Calculated properties

[r2SCAN] PbWF₆ [Fm3̄m]: theoretical band gap = 0.00 eV
[HSE06] CaMgF₄ [I4₁/a]: theoretical band gap = 9.32 eV
[HSE06] ordered InAs₀.₅P₀.₂₅Sb₀.₂₅ [I4̄], (001) plane strained biaxially by -1%: theoretical band gap = 0.49 eV
[HSE12s] AgIn₂ [Fm3̄m], with the lattice vectors of CuIn₂: theoretical band gap = 0.00 eV [lab value: unstrained AgIn2 (C16, I4/mcm): band gap = 0 eV (a metal, no gap)]
[HSE06] AgCuGa [P6̄m2]: theoretical band gap = 0.00 eV
[HSE06] K₃ScNb₂O₈ [P3̄m1], with the lattice vectors of K₃LuNb₂O₈: theoretical band gap = 5.61 eV
[r2SCAN] ordered Ge₀.₅Si₅.₅C [R3m]: theoretical band gap = 0.00 eV
[HSE06] C40 CrSi₂, (0001) plane strained biaxially by -3%, remaining dimensions unchanged: theoretical band gap = 1.43 eV [lab value: unstrained CrSi2 (P6222): band gap = 0.3 eV (approximate)]
[HSE06] Cd₃PbSe₄ [R3m], with the lattice vectors of Cd₃HgSe₄: theoretical band gap = 1.55 eV
[SOGGA11] AlHfIr₂ [Fm3̄m], with the lattice vectors of MgHfIr₂: theoretical band gap = 0.00 eV
[HSE06] Ag₂HgSiTe₄ [Pmn2₁]: theoretical band gap = 0.79 eV
[PBEsol] GaAl₂B₂N₅ [R3m], (0001) plane strained biaxially by -2.25%: theoretical band gap = 2.14 eV
[HSE06] hexagonal GeSb4Te7 [P-3m1], +1.6% uniaxial strain along [1-100]: theoretical band gap = 0.45 eV [lab value: GeSb4Te7 (amorphous): optical gap = 0.5 eV (film, optical transmission)]
[HSE06] Cu₃InC [Pm3̄m]: theoretical band gap = 0.00 eV
[PBEsol+DMFT] LiRh2Ge [Immm]: theoretical band gap = 0.00 eV
[HSE06] Ca₂Rh₃In [R3̄m]: theoretical band gap = 0.00 eV